First-principles data

We ran DFT (r2SCAN) on tetragonal CaGe3Ir [I4mm, tetragonal] and found that its elastic constant C11 is 155 GPa, its elastic constant C12 is 56.4 GPa, its elastic constant C13 is 76.1 GPa, its elastic constant C33 is 165 GPa, its elastic constant C44 is 34.4 GPa and its elastic constant C66 is 34.6 GPa.
We ran DFT (r2SCAN) on CaEu(OH)2Cl2 [P3m1] and found that its electron band mass is 0.43 m_0.
We ran DFT (r2SCAN) on hexagonal InIrLa [P-62m, hexagonal] and found that its bulk modulus B_0 is 102 GPa.
We ran DFT (r2SCAN) on tetragonal Au4Ca5Ge [P4/mmm, tetragonal] and found that its Ca 3d contribution to N(E_F) in states per eV per Ca atom is 0.52, its Au 5d contribution to N(E_F) in states per eV per Au atom is 0.044, its Ge 4s contribution to N(E_F) in states per eV per Ge atom is 0.032 and its Ge 4p contribution to N(E_F) in states per eV per Ge atom is 0.41.
We ran DFT (r2SCAN) on orthorhombic AlBiMg14 [Amm2, orthorhombic] and found that its volume per atom is 22.6 Å³ per atom.
We ran r2SCAN+U on monoclinic Br6CeCsTl2 [P2_1/c, monoclinic] and found that its average Bader volume of Cs is 40.6 Å³, its average Bader volume of Tl is 34.9 Å³, its average Bader volume of Ce is 21.1 Å³ and its average Bader volume of Br is 43.0 Å³.
We ran DFT (r2SCAN) on triclinic FeMn2O6W [P1, triclinic] and found that its average spin moment per Fe atom including induced moments is 3.94 μ_B.
We ran r2SCAN+U+rVV10 on RbCdFe2Cl8 [C2/m] and found that its average Bader charge of Rb is 0.89 e, its average Bader charge of Cd is 1.24 e, its average Bader charge of Fe is 1.50 e and its average Bader charge of Cl is -0.64 e.